{"formula": "Ti4Rh2In5", "sg": "P2/m", "xc": "DFT (r2SCAN)", "plasma frequency [eV]": 2.24, "rms Fermi velocity [×10⁵ m/s]": 3.16, "resistivity times mean free path [×10⁻¹⁶ Ω m²]": 33.1, "lowest plasma frequency [eV]": 1.56, "highest plasma frequency [eV]": 2.74, "resistivity times mean free path along best axis [×10⁻¹⁶ Ω m²]": 23.1}
{"formula": "hexagonal Ag4AcBa", "sg": "P6/mmm", "xc": "DFT (r2SCAN)", "plasma frequency [eV]": 3.87, "rms Fermi velocity [×10⁵ m/s]": 5.13, "resistivity times mean free path [×10⁻¹⁶ Ω m²]": 19.2, "lowest plasma frequency [eV]": 2.40, "highest plasma frequency [eV]": 4.42, "resistivity times mean free path along best axis [×10⁻¹⁶ Ω m²]": 15.5}
{"formula": "monoclinic Ti8Ge2Sb", "sg": "C2/m", "xc": "DFT (r2SCAN)", "plasma frequency [eV]": 1.99, "rms Fermi velocity [×10⁵ m/s]": 1.83, "resistivity times mean free path [×10⁻¹⁶ Ω m²]": 24.5, "lowest plasma frequency [eV]": 1.66, "highest plasma frequency [eV]": 2.35, "resistivity times mean free path along best axis [×10⁻¹⁶ Ω m²]": 17.3}
{"formula": "LaNi2Cu3", "sg": "P6/mmm", "xc": "DFT (r2SCAN)", "plasma frequency [eV]": 3.73, "rms Fermi velocity [×10⁵ m/s]": 4.89, "resistivity times mean free path [×10⁻¹⁶ Ω m²]": 18.5, "lowest plasma frequency [eV]": 3.55, "highest plasma frequency [eV]": 4.06, "resistivity times mean free path along best axis [×10⁻¹⁶ Ω m²]": 16.2}
{"formula": "hexagonal AlTaHf2B8", "sg": "P6/mmm", "xc": "DFT (r2SCAN)", "plasma frequency [eV]": 4.58, "rms Fermi velocity [×10⁵ m/s]": 6.68, "resistivity times mean free path [×10⁻¹⁶ Ω m²]": 17.1, "lowest plasma frequency [eV]": 4.21, "highest plasma frequency [eV]": 4.76, "resistivity times mean free path along best axis [×10⁻¹⁶ Ω m²]": 14.9}
{"formula": "orthorhombic Ni3B (trinickel boride)", "sg": "Pnma", "xc": "DFT (r2SCAN)", "plasma frequency [eV]": 3.49, "rms Fermi velocity [×10⁵ m/s]": 2.56, "resistivity times mean free path [×10⁻¹⁶ Ω m²]": 10.9, "lowest plasma frequency [eV]": 2.73, "highest plasma frequency [eV]": 3.82, "resistivity times mean free path along best axis [×10⁻¹⁶ Ω m²]": 8.82}
{"formula": "LaYPdAu", "sg": "Amm2", "xc": "DFT (r2SCAN)", "plasma frequency [eV]": 4.02, "rms Fermi velocity [×10⁵ m/s]": 4.95, "resistivity times mean free path [×10⁻¹⁶ Ω m²]": 15.8, "lowest plasma frequency [eV]": 3.16, "highest plasma frequency [eV]": 4.48, "resistivity times mean free path along best axis [×10⁻¹⁶ Ω m²]": 13.6}
{"formula": "cubic Zn2TiSc", "sg": "Fm-3m", "xc": "DFT (r2SCAN)", "plasma frequency [eV]": 3.17, "rms Fermi velocity [×10⁵ m/s]": 3.86, "resistivity times mean free path [×10⁻¹⁶ Ω m²]": 20.1}
{"formula": "orthorhombic Mn3V2Si", "sg": "Cmmm", "xc": "DFT (r2SCAN)", "plasma frequency [eV]": 3.29, "rms Fermi velocity [×10⁵ m/s]": 4.05, "resistivity times mean free path [×10⁻¹⁶ Ω m²]": 20.2, "lowest plasma frequency [eV]": 2.63, "highest plasma frequency [eV]": 4.21, "resistivity times mean free path along best axis [×10⁻¹⁶ Ω m²]": 14.0}
{"formula": "cubic Tl3Dy", "sg": "Pm-3m", "xc": "DFT (r2SCAN)", "plasma frequency [eV]": 6.51, "rms Fermi velocity [×10⁵ m/s]": 9.58, "resistivity times mean free path [×10⁻¹⁶ Ω m²]": 11.9}
{"formula": "orthorhombic Nb3Ag2AsS6", "sg": "Amm2", "xc": "DFT (r2SCAN)", "plasma frequency [eV]": 2.30, "rms Fermi velocity [×10⁵ m/s]": 2.58, "resistivity times mean free path [×10⁻¹⁶ Ω m²]": 25.9, "lowest plasma frequency [eV]": 1.46, "highest plasma frequency [eV]": 2.65, "resistivity times mean free path along best axis [×10⁻¹⁶ Ω m²]": 18.9}
{"formula": "rhombohedral Zn2Ni3Sc2", "sg": "R-3m", "xc": "DFT (r2SCAN)", "plasma frequency [eV]": 4.11, "rms Fermi velocity [×10⁵ m/s]": 4.45, "resistivity times mean free path [×10⁻¹⁶ Ω m²]": 13.5, "lowest plasma frequency [eV]": 3.76, "highest plasma frequency [eV]": 4.74, "resistivity times mean free path along best axis [×10⁻¹⁶ Ω m²]": 10.1}
{"formula": "LiAg3Ir2O6", "sg": "C2/m", "xc": "DFT (r2SCAN)", "plasma frequency [eV]": 0.94, "rms Fermi velocity [×10⁵ m/s]": 1.40, "resistivity times mean free path [×10⁻¹⁶ Ω m²]": 82.9, "lowest plasma frequency [eV]": 0.81, "highest plasma frequency [eV]": 1.10, "resistivity times mean free path along best axis [×10⁻¹⁶ Ω m²]": 64.9}
{"formula": "trigonal Co2N (dicobalt nitride)", "sg": "P-31m", "xc": "DFT (r2SCAN)", "plasma frequency [eV]": 1.91, "rms Fermi velocity [×10⁵ m/s]": 1.19, "resistivity times mean free path [×10⁻¹⁶ Ω m²]": 18.0, "lowest plasma frequency [eV]": 1.89, "highest plasma frequency [eV]": 1.92, "resistivity times mean free path along best axis [×10⁻¹⁶ Ω m²]": 16.4}
{"formula": "Pt6AlGe", "sg": "I-42m", "xc": "DFT (r2SCAN)", "plasma frequency [eV]": 3.32, "rms Fermi velocity [×10⁵ m/s]": 3.50, "resistivity times mean free path [×10⁻¹⁶ Ω m²]": 16.9, "lowest plasma frequency [eV]": 3.03, "highest plasma frequency [eV]": 3.45, "resistivity times mean free path along best axis [×10⁻¹⁶ Ω m²]": 15.5}
{"formula": "hexagonal Pt5Fe", "sg": "P-62m", "xc": "DFT (r2SCAN)", "plasma frequency [eV]": 4.98, "rms Fermi velocity [×10⁵ m/s]": 4.61, "resistivity times mean free path [×10⁻¹⁶ Ω m²]": 11.0, "lowest plasma frequency [eV]": 4.84, "highest plasma frequency [eV]": 5.05, "resistivity times mean free path along best axis [×10⁻¹⁶ Ω m²]": 9.88}
{"formula": "orthorhombic V5Ti", "sg": "Cmmm", "xc": "DFT (r2SCAN)", "plasma frequency [eV]": 4.03, "rms Fermi velocity [×10⁵ m/s]": 2.59, "resistivity times mean free path [×10⁻¹⁶ Ω m²]": 8.55, "lowest plasma frequency [eV]": 3.70, "highest plasma frequency [eV]": 4.61, "resistivity times mean free path along best axis [×10⁻¹⁶ Ω m²]": 6.41}
{"formula": "monoclinic ordered SrGa0.5Al0.5", "sg": "P21/m", "xc": "DFT (r2SCAN)", "plasma frequency [eV]": 2.90, "rms Fermi velocity [×10⁵ m/s]": 3.76, "resistivity times mean free path [×10⁻¹⁶ Ω m²]": 23.6, "lowest plasma frequency [eV]": 2.23, "highest plasma frequency [eV]": 3.59, "resistivity times mean free path along best axis [×10⁻¹⁶ Ω m²]": 15.6}
{"formula": "Mg2Pt9Ga", "sg": "P4/mmm", "xc": "DFT (r2SCAN)", "plasma frequency [eV]": 5.11, "rms Fermi velocity [×10⁵ m/s]": 4.36, "resistivity times mean free path [×10⁻¹⁶ Ω m²]": 9.02, "lowest plasma frequency [eV]": 4.47, "highest plasma frequency [eV]": 5.41, "resistivity times mean free path along best axis [×10⁻¹⁶ Ω m²]": 8.03}
{"formula": "tetragonal Sr8Sb5Te", "sg": "I-4", "xc": "r2SCAN+rVV10", "plasma frequency [eV]": 1.44, "rms Fermi velocity [×10⁵ m/s]": 2.30, "resistivity times mean free path [×10⁻¹⁶ Ω m²]": 59.6, "lowest plasma frequency [eV]": 1.43, "highest plasma frequency [eV]": 1.45, "resistivity times mean free path along best axis [×10⁻¹⁶ Ω m²]": 59.4}
{"formula": "monoclinic In3ZnY3", "sg": "C2/m", "xc": "DFT (r2SCAN)", "plasma frequency [eV]": 2.45, "rms Fermi velocity [×10⁵ m/s]": 3.59, "resistivity times mean free path [×10⁻¹⁶ Ω m²]": 31.3, "lowest plasma frequency [eV]": 2.17, "highest plasma frequency [eV]": 2.78, "resistivity times mean free path along best axis [×10⁻¹⁶ Ω m²]": 25.7}
{"formula": "hexagonal Zr4SbN2S", "sg": "P-6m2", "xc": "DFT (r2SCAN)", "plasma frequency [eV]": 3.83, "rms Fermi velocity [×10⁵ m/s]": 5.45, "resistivity times mean free path [×10⁻¹⁶ Ω m²]": 19.6, "lowest plasma frequency [eV]": 3.00, "highest plasma frequency [eV]": 4.18, "resistivity times mean free path along best axis [×10⁻¹⁶ Ω m²]": 16.4}
{"formula": "cubic PdRhMgSb", "sg": "F-43m", "xc": "DFT (r2SCAN)", "plasma frequency [eV]": 5.68, "rms Fermi velocity [×10⁵ m/s]": 5.74, "resistivity times mean free path [×10⁻¹⁶ Ω m²]": 9.10}
{"formula": "monoclinic MnTeSe4", "sg": "C2/m", "xc": "r2SCAN+rVV10", "plasma frequency [eV]": 1.51, "rms Fermi velocity [×10⁵ m/s]": 3.08, "resistivity times mean free path [×10⁻¹⁶ Ω m²]": 70.2, "lowest plasma frequency [eV]": 1.36, "highest plasma frequency [eV]": 1.59, "resistivity times mean free path along best axis [×10⁻¹⁶ Ω m²]": 64.5}
{"formula": "hexagonal BiAgYb", "sg": "P63mc", "xc": "r2SCAN+rVV10", "plasma frequency [eV]": 1.62, "rms Fermi velocity [×10⁵ m/s]": 3.91, "resistivity times mean free path [×10⁻¹⁶ Ω m²]": 77.1, "lowest plasma frequency [eV]": 1.17, "highest plasma frequency [eV]": 1.80, "resistivity times mean free path along best axis [×10⁻¹⁶ Ω m²]": 65.5}
{"formula": "orthorhombic AuGe2", "sg": "Pnnm", "xc": "DFT (r2SCAN)", "plasma frequency [eV]": 5.59, "rms Fermi velocity [×10⁵ m/s]": 9.73, "resistivity times mean free path [×10⁻¹⁶ Ω m²]": 15.9, "lowest plasma frequency [eV]": 3.69, "highest plasma frequency [eV]": 6.68, "resistivity times mean free path along best axis [×10⁻¹⁶ Ω m²]": 10.9}
{"formula": "tetragonal GaInZn2Rh4", "sg": "P4/mmm", "xc": "DFT (r2SCAN)", "plasma frequency [eV]": 5.62, "rms Fermi velocity [×10⁵ m/s]": 7.59, "resistivity times mean free path [×10⁻¹⁶ Ω m²]": 12.8, "lowest plasma frequency [eV]": 5.19, "highest plasma frequency [eV]": 5.82, "resistivity times mean free path along best axis [×10⁻¹⁶ Ω m²]": 12.1}
{"formula": "SrAuZn", "sg": "C2/m", "xc": "DFT (r2SCAN)", "plasma frequency [eV]": 4.36, "rms Fermi velocity [×10⁵ m/s]": 5.89, "resistivity times mean free path [×10⁻¹⁶ Ω m²]": 17.0, "lowest plasma frequency [eV]": 3.12, "highest plasma frequency [eV]": 5.42, "resistivity times mean free path along best axis [×10⁻¹⁶ Ω m²]": 12.3}
{"formula": "La3Mg2Au3In", "sg": "Amm2", "xc": "DFT (r2SCAN)", "plasma frequency [eV]": 3.15, "rms Fermi velocity [×10⁵ m/s]": 3.74, "resistivity times mean free path [×10⁻¹⁶ Ω m²]": 19.8, "lowest plasma frequency [eV]": 2.21, "highest plasma frequency [eV]": 4.24, "resistivity times mean free path along best axis [×10⁻¹⁶ Ω m²]": 11.4}
{"formula": "monoclinic Zn4Pd2Mg3", "sg": "C2/m", "xc": "DFT (r2SCAN)", "plasma frequency [eV]": 6.10, "rms Fermi velocity [×10⁵ m/s]": 9.40, "resistivity times mean free path [×10⁻¹⁶ Ω m²]": 13.2, "lowest plasma frequency [eV]": 4.54, "highest plasma frequency [eV]": 7.33, "resistivity times mean free path along best axis [×10⁻¹⁶ Ω m²]": 9.39}
{"formula": "Sc2Rh5SnB2", "sg": "P4/mbm", "xc": "DFT (r2SCAN)", "plasma frequency [eV]": 3.20, "rms Fermi velocity [×10⁵ m/s]": 5.22, "resistivity times mean free path [×10⁻¹⁶ Ω m²]": 25.9, "lowest plasma frequency [eV]": 1.41, "highest plasma frequency [eV]": 5.17, "resistivity times mean free path along best axis [×10⁻¹⁶ Ω m²]": 10.1}
{"formula": "tetragonal Pd14YSb", "sg": "P4/mmm", "xc": "DFT (r2SCAN)", "plasma frequency [eV]": 3.20, "rms Fermi velocity [×10⁵ m/s]": 2.48, "resistivity times mean free path [×10⁻¹⁶ Ω m²]": 13.7, "lowest plasma frequency [eV]": 2.88, "highest plasma frequency [eV]": 3.35, "resistivity times mean free path along best axis [×10⁻¹⁶ Ω m²]": 12.8}